Computed values

Crystal  Symmetry  System  Method  Remark  Result
tetragonal ordered Cs₀.₂Rb₀.₈Br  No. 139  (110) facet, slab thickness = 10.4 Å  vdW-DF-C09  -  IP 5.5 eV
LaCoC2  Amm2  Ni substituting for Co, 1 in 8  PBEsol  -  substitution energy -0.1 eV
Fe2PtPdNi2  P4/mmm  (101) surface, 7.7 Å film  HSE06  -  mean density of states in a window of roughly ±0.2 eV centred on E_F 0.367 states/eV per atom; electron spin polarization in an energy window around E_F -30.44 %; largest local magnetic moment (spin contribution) 3.511 μ_B
rhombohedral GeN₃Sr₃  No. 148  -  MACE-MPA-0 (machine-learned potential)  -  E_form -0.7 eV per atom
rhombohedral F₆NiPd  No. 148  (112̄0) facet, slab thickness = 12.3 Å  r²SCAN+rVV10  -  largest local magnetic moment (spin contribution) 1.703 μ_B
stannite copper zinc germanium selenide  -  gallium replacing germanium (Ga_Ge), site fraction 1/4  r2SCAN  -  substitution energy -1.0 eV
rhombohedral ordered GaP₀.₅As₀.₅  No. 166  (0001) facet, slab thickness = 13.0 Å  MS-B86bl  doubtful: it includes the strain energy of another functional's geometry  surface energy per unit area 1.4 J/m²
tetragonal Ag₃Al₄CuLa₂  No. 115  neutral lanthanum-on-aluminum antisite defect (La_Al) (site 1 of 3), 40-site supercell  MS-B86bl  -  mean density of states in a window of roughly ±0.4 eV centred on E_F 0.601 states/eV per atom